TiSi2 (Cmcm), interstitial P, P takes a site of Si and pushes that atom out, under 1 bar of P2, if no compound forms by r2SCAN+rVV10 on rescaled r2SCAN geometries (remark: not checked against measurements; the lowest interstitial has a host atom off its site, which may take a high barrier to reach; in the undisturbed crystal it would dissolve less, bind to vacancies more strongly and perhaps move faster) => log10 of the solubility in P atoms per host atom (100 °C) -50.3, log10 of the solubility in P atoms per host atom (400 °C) -29.9, log10 of the solubility in P atoms per host atom (800 °C) -20.3
gold dialuminide (Fm-3m, no. 225), phosphorus interstitial (P_i), P pushes one Au aside and takes its lattice position, PH3/H2 atmosphere at 1 bar of each gas, barring compound formation by r2SCAN (remark: not checked against measurements; the lowest interstitial has a host atom off its site, which may take a high barrier to reach; in the undisturbed crystal it would dissolve less, bind to vacancies more strongly and perhaps move faster) => log10 of the solubility in P atoms per host atom (100 °C) -20.9, log10 of the solubility in P atoms per host atom (400 °C) -10.9, log10 of the solubility in P atoms per host atom (800 °C) -6.0